First-principles data

When Cd4Se3Te (space group Pmm2) is calculated with DFT (PBEsol), the theoretical band gap is 0.33 eV.

When PtCaGe (space group Imm2) (at 3 GPa) is calculated with HSEsol, the theoretical band gap is 0.00 eV.